NaLiPbGeBr3Cl3 in R3, 1 + 1 superlattice / PET-OMat-S (machine-learned potential) / formation energy -1.34 eV/atom
LaCN2Cl in P21/m / SevenNet-0 (machine-learned potential) / formation energy -1.34 eV/atom
MgZr2 in R-3m, rhombohedral / PBEsol / density of states within about 0.4 eV of the Fermi level 0.914 states/eV per atom
MgYCuAsP in P3m1, trigonal, 1 + 1 superlattice / mBJ / theoretical band gap 0.65 eV
HfZrTiN in Cm, 2 + 2 superlattice / BEEF-vdW / volume 16.5 Å³/atom
V3Mo3Sn2 in R-3, rhombohedral, 2 + 2 superlattice / r²SCAN / density 8.954 g/cm³ / mean distance to the nearest neighbour 2.557 Å / lattice constant a 7.092 Å / lattice constant c 17.32 Å / mean distance from Mo to its 14 nearest neighbours 2.918 Å / mean distance from V to its 14 nearest neighbours 2.905 Å
La2MgPb in Fm-3m / r²SCAN / theoretical band gap 0.00 eV
Ta3Ti3WIr5 in Cmm2, orthorhombic, 1 + 1 superlattice / r²SCAN / formation energy -0.65 eV/atom
YScN2 in P4/nmm, 2 + 2 superlattice / HSE06 (remark: doubtful) / mean electron effective mass 0.25 m_e
RuPtCuAl3 in Cmmm, 2 + 2 superlattice / PBEsol / volume 13.5 Å³/atom
MnIrPt2 in P4/mmm, tetragonal / WC (remark: not the ground state; doubtful: it includes the strain energy of another functional's geometry) / formation energy -0.17 eV/atom
RuWO4 in Cmmm, orthorhombic, 1 + 1 superlattice / r²SCAN / mean distance from W to its 6 nearest neighbours 1.970 Å
dinickel boride in I4/mcm, tetragonal / LDA (VWN) / density of states within about 0.4 eV of the Fermi level 0.644 states/eV per atom
PtCu3 in I4/mmm, tetragonal / LDA / theoretical band gap 0.00 eV; vs measured: PtCu3 (disordered fcc (A1), Fm-3m): band gap 0 eV (metallic, no gap)
Sr2Au3Al4As in P-4m2 / r²SCAN / formation energy -0.68 eV/atom
MoCr5Al2 in P-4m2, tetragonal / r²SCAN / formation energy 0.10 eV/atom